Calculated properties

Q: What does DFT (LDA) give for ordered NaMg0.5Cd0.5 (space group P6_3/mmc) (uniaxially strained by +4.5% along [1-100], zero transverse strain)?
A: The density of electronic states g(E) within roughly 0.2 eV on either side of the Fermi level is 0.491 states/eV per atom, the strain energy is 6.337 meV/atom and the uniaxial normal stress (compression negative) is 1.620 GPa.

Q: What does DFT-PBE give for Nb2Ti2HfN5 (space group R3m) (-1% [0001] uniaxial strain) (remark: doubtful)?
A: The density of electronic states g(E) within roughly 0.2 eV on either side of the Fermi level is 0.390 states/eV per atom.

Task: estimate the DFT-PBE result for Al2CuAg (space group P-6m2).
Answer: density of electronic states g(E) within roughly 0.2 eV on either side of the Fermi level 0.268 states/eV per atom, average vF 8.690 10⁵ m/s, free-carrier plasma energy averaged over all directions 6.561 eV, in-plane Drude plasma frequency 6.545 eV, c-axis unscreened plasma energy 6.593 eV and direction-averaged ρλ 12.36 10⁻¹⁶ Ω m²

Q: What does BLYP give for MnZr3Hf4 (space group Pmm2)?
A: The density of electronic states g(E) within roughly 0.2 eV on either side of the Fermi level is 1.004 states/eV per atom, the spin polarization around the Fermi energy is 6.92 % and the largest on-site spin moment is 3.291 μ_B.